Computed values

Calculations on a polar o-phase (Pca21) Hf₀.₅Zr₀.₅O₂ (011) film with 8 layers of metal ions and vacuum on both sides (c-axis polarization, alternating hafnium and zirconium planes, NH₃ uptake of 3 per 37 Å² per side) with r2SCAN+rVV10 (remark: not checked against measurements; the bare film is only metastable; it may have no barrier to the lower form; some molecules are loosely bound and turn easily; sensitive to the arrangement of H; only metastable) yield a Δ(E_vac − E_VBM) relative to the bare film (bulk VBM, mean of the two faces) of -0.96 eV.